Computed values

Within r2SCAN meta-GGA, NaAuUS$_3$ (space group Cmcm, No. 63) is found to have a magnitude of the U spin magnetic moment with spin-orbit coupling of 1.78 μB.